Simulation summary

compound  space group  functional  lattice constant a [Å]  lattice constant b [Å]  lattice constant c [Å]  density [g/cm³]  mean distance to the nearest neighbour [Å]  mean distance from Nb to its 8 nearest neighbours [Å]
MoNb5  Cmmm  DFT (r2SCAN)  3.273  13.65  4.718  8.833  2.764  2.844